First-principles data

formula; space group; system; theory; remark; result
Ta2Si; I4/mcm; +0.8% uniaxial strain along [110]; DFT-HSE06; -; average DOS within approximately ±0.2 eV of the Fermi level 0.386 states/eV per atom
PtPd3Te6; R3m; -; DFT-HSE06; -; average DOS within approximately ±0.2 eV of the Fermi level 0.258 states/eV per atom
NiCr4InSe8; F-43m; -; DFT-r2SCAN; -; net spin moment 0.93 μ_B/atom
orthorhombic SnZnN2; Pna21; -; SevenNet-0+D3(BJ) (machine-learned potential); -; relative total energy (R3m phase taken as zero) -87.27 meV/atom
Cu2PtMn; P4/mmm; 7.5 GPa; mTASK; -; net spin moment 1.18 μ_B/atom
TiSiO4; P21; -; DFT-HSE06; -; enthalpy of formation -3.07 eV per atom
BeSiP2; Amm2; -; DFT-r2SCAN; -; V/N 16.7 Å³ per atom
Au5La; F-43m; -; SevenNet-0 (machine-learned potential); -; lowest Γ-point phonon frequency excluding acoustic modes (imaginary reported as negative) 11.00 cm-1
ordered Zr0.25Ti0.75O2; Pm; -; SG4; -; hole effective mass (harmonic mean over directions) 1.515 m_0
Zn2BaSi; R3m; -; DFT-PBEsol; -; "average DOS within approximately ±0.2 eV of the Fermi level 0.467 states/eV per atom; average band velocity magnitude at EF 4.033 10⁵ m/s; Hill-averaged shear modulus GH 28.50 GPa; Hill-averaged Young's modulus 71.95 GPa; elastic constant C11 100.1 GPa; elastic constant C12 38.08 GPa"
GaCu2AuS4; P1; -; PET-OMAD-S (machine-learned potential); -; "transverse sound velocity vt of the polycrystalline aggregate 1.752 km s⁻¹; Debye temperature derived from elastic moduli 222.8 K"
W2N3I3; Pm; -; r²SCAN-L; doubtful: it includes the strain energy of another functional's geometry; enthalpy of formation -0.16 eV per atom
Pd3CoFe4B4; Amm2; -; DFT-r2SCAN; -; net spin moment 0.97 μ_B/atom
Cu9Ni; Cm; uniaxial strain ∥ [001]: -2%; MACE-MPA-0 (machine-learned potential); -; "strain energy 1.686 meV/atom; uniaxial stress (tension positive) -2.202 GPa"
CsMg4PAs2; P4/mmm; -; AM05; -; "elastic constant C13 10.16 GPa; elastic constant C33 41.40 GPa; elastic constant C44 13.32 GPa; Voigt-Reuss-Hill Poisson ratio ν_VRH 0.207; longitudinal acoustic velocity (polycrystalline average) 4.213 km s⁻¹; transverse sound velocity vt of the polycrystalline aggregate 2.560 km s⁻¹"
Au3Ge; Pmmn; -; DFT-HSE06; doubtful: it includes the strain energy of another functional's geometry; enthalpy of formation 0.09 eV per atom